Formula	Symmetry	Method	Remark	Result
SrCaAl4O8	Imm2	DFT-r2SCAN	signs depend on the cell's orientation	Pockels tensor component r51 (electronic part) -0.21 pm/V; Pockels tensor component r42 (electronic part) -0.23 pm/V; Pockels tensor component r13 (electronic part) -0.21 pm/V; Pockels tensor component r33 (electronic part) 0.14 pm/V; Pockels tensor component r23 (electronic part) -0.23 pm/V
Si2(CN2)N2	Aea2	DFT-r2SCAN	signs depend on the cell's orientation	Pockels tensor component r33 (electronic part) 0.20 pm/V; Pockels tensor component r51 (electronic part) -0.27 pm/V
Ga2GeMgN4	I-42m, no. 121	DFT-r2SCAN	signs depend on the cell's orientation	Pockels tensor component r41 (electronic part) 0.76 pm/V; Pockels tensor component r63 (electronic part) 0.78 pm/V
Al2MgN4Si	I-42m, no. 121	DFT-r2SCAN	signs depend on the cell's orientation	Pockels tensor component r63 (electronic part) 0.07 pm/V; Pockels tensor component r41 (electronic part) 0.07 pm/V
Al5As3S3	Pmm2, no. 25	DFT-r2SCAN	signs depend on the cell's orientation	Pockels tensor component r51 (electronic part) -1.45 pm/V; Pockels tensor component r23 (electronic part) 1.55 pm/V; Pockels tensor component r42 (electronic part) 1.47 pm/V; Pockels tensor component r13 (electronic part) -1.42 pm/V; Pockels tensor component r33 (electronic part) -0.45 pm/V
YAl7N8	Cm	DFT-r2SCAN	signs depend on the cell's orientation	Pockels tensor component r11 (electronic part) -0.01 pm/V
NNaSn	P63mc, no. 186	r2SCAN and r2SCAN+rVV10	signs depend on the cell's orientation	Pockels tensor component r33 (electronic part) -1.09 pm/V
Al5N3O3	Pmm2, no. 25	DFT-r2SCAN	signs depend on the cell's orientation	Pockels tensor component r13 (electronic part) 0.06 pm/V; Pockels tensor component r23 (electronic part) -0.03 pm/V; Pockels tensor component r51 (electronic part) 0.06 pm/V; Pockels tensor component r42 (electronic part) -0.03 pm/V